Calculated properties

CH2C(CH)CH2* + O* -> CH2C(C)CH2* + OH* on Ru (0001) by optB88-vdW//rev-vdW-DF2 (remark: the same calculation in rev-vdW-DF2 missed its lab check) -> transition-state energy relative to the separately adsorbed reactants 1.52 eV
hydrogen-assisted abstraction MoO2Cl2* + H* → MoO2Cl* + HCl* on Mo(110) precovered with 5.3 H per nm², 1.12 nm² of surface per periodic cell by r2SCAN+rVV10//rev-vdW-DF2 (remark: the same calculation in rev-vdW-DF2 missed its lab check on clean surfaces' barriers; it may split as it lands; only an estimate, as no saddle converged) -> transition-state energy relative to the separately adsorbed reactants 3.13 eV